Calculated properties

1. L12 FeNi₃ [Pm3̄m, cubic], In substituting for Ni (In_Ni), 16.7% In: DFT-PBEsol average nearest-neighbor distance at the 12-coordinate dopant site 2.556 Å, atomic volume change ΔΩ/Ω0 11.25 %
2. monoclinic Pb₅S₃Se₂(100) [C2/m, monoclinic], 12.2 Å film: DFT-HSE06 calculated E_gap 1.51 eV